DFT results

When a (110)-oriented Fr2RbLuF6 surface (Fm-3m, #225) (13.6 Å thick film) is calculated with hybrid DFT (HSE06), the electron affinity is 1.44 eV.

We ran rVV10 on a (100)-oriented Ag3PSe4 surface (Pmn2_1, #31) (7.8 Å thick film) and found that its electron affinity is 4.24 eV.